* MnReIr₈ (P4/m, no. 83), magnetic moments in a 120° spiral: BLYP (remark: doubtful) E − E(FM start) 8.274 meV per Mn atom
* MnAlGe (Pmmn), spins up-down-up-down: r²SCAN (remark: doubtful) E − E(FM start) 95.35 meV per Mn atom
* MnTiSb2 (P-3m1), spins up-up-down: MS-B86bl (remark: doubtful) E − E(FM start) 107.8 meV per Mn atom